We ran transition-state theory on optB88-vdW//r²SCAN+rVV10 on the reaction O-[C5H15N2Si]* + Hf(NMe2)4 → O-Hf(NMe2)3* + [C5H15N2Si]NMe2 (Hf(NMe2)4 = tetrakis(dimethylamido)hafnium) at a full inhibitor layer of tris(dimethylamino)(methyl)silane (bound by SiMe(NMe2)3 + H* → SiC5H15N2* + C2H7N; 1.4 per nm²) on amorphous SiO₂ with 4.1 OH per 100 Å² of surface (supercell area 1.45 nm², p_gas = 10 Pa) (remark: not checked against measurements; from a constrained structure, not a true saddle; one patch of a glass that a learned potential made; the slab has a lower form; the true top may be higher; with estimated vibrations) and found that its log10 of the rate constant from the adsorbed state in s⁻¹ at 250 °C is -7.1.